DFT results

harmonic transition-state theory on r²SCAN+rVV10//rev-vdW-DF2 gives the elementary step [CH$_{3}$][N]1[Si]2[N]([CH$_{3}$])[C]12[CH$_{3}$]* → cyclo[C(CH$_{3}$)N(CH$_{3}$)SiN(CH$_{3}$)]* on the Ru(10-11) surface (remark: the same calculation in rev-vdW-DF2 missed its lab check on barriers; further bonds break past the saddle) a log10 of the reverse rate coefficient in s⁻¹ at 300 °C of 11.6.

HSE06 on r²SCAN+rVV10 geometries gives monoclinic (P21/c) ZrO$_{2}$ with V on 12.5% of cation sites and N on 6.25% of anion sites (zero pressure, one Zr$_{28}$V$_{4}$O$_{60}$N$_{4}$ SQS) (remark: not checked against measurements; the polar phase is strongly distorted; a more distorted form of the stress-free polar phase is lower) a ΔE vs. Pca2_1 of -45.8 meV per formula unit.

transition-state theory with Eckart tunneling on r²SCAN-D4//ωB97X-D3(BJ) gives the gas-phase addition Rh(Me-amd)(CO) + CH$_{3}$CH$_{2}$I = Rh(Me-amd)(C$_{2}$H$_{5}$)I(CO) (Me-amd: N,N'-dimethylacetamidinate) (remark: the same calculation in ωB97M-V missed its lab check on rates; overstated, as the saddle lies below the reactants; may be far slower at low pressure; backside and radical paths weren't searched) a log₁₀[k$_{∞}$(100 °C)/(cm³ molec⁻¹ s⁻¹)] of -9.6, a log₁₀[k$_{∞}$(200 °C)/(cm³ molec⁻¹ s⁻¹)] of -9.7, a log₁₀[k$_{∞}$(300 °C)/(cm³ molec⁻¹ s⁻¹)] of -10.4 and a log₁₀[k$_{∞}$(400 °C)/(cm³ molec⁻¹ s⁻¹)] of -11.1.

PBEsol on rescaled r²SCAN geometries predicts that an additional O atom in a-Cu$_{50}$Ta$_{50}$ (one supercell, lowest-energy site, Ta at 2.08, 2.16, 2.20, 2.20 and 2.21 Å, without ZPE) (remark: not checked against measurements; the glass itself settled at a site, which makes this unsure; a most stable site has a host atom moved to another place, and a lower one may have been missed; a learned potential made the glass) has an energy of solution per solute atom at the most favorable site with respect to gas-phase triplet O$_{2}$ of -4.19 eV.